Within HSE06 on r2SCAN geometries, an O atom (bonded to 2 Ga and 1 Zn; 2.65 Å from the defect) at interstitial H (charge +1; as a hydroxyl; nearest metals Ga at 2.3 Å, Ga at 2.6 Å, Ga at 2.7 Å, Ga at 3.1 Å and Ga at 3.3 Å) in gallium zinc oxide (amorphous, 2 Ga per 1 Zn) (remark: such values missed their lab check; a learned potential made the glass; includes a lasting rearrangement of the glass) is found to have a C_Q (e²qQ/h) of ¹⁷O of 5.49 MHz.